DFT results

1. monoclinic CaMnO2Cl [#12]: r2SCAN+U electron density of states mass 2.4 m_e, effective density of conduction states at 300 K 9.1e+19 per cm³, distance to the next conduction band of its spin 2.25 eV, hole mass 6.2 m_e, hole density of states mass 16 m_e, effective density of valence states at 300 K 1.7e+21 per cm³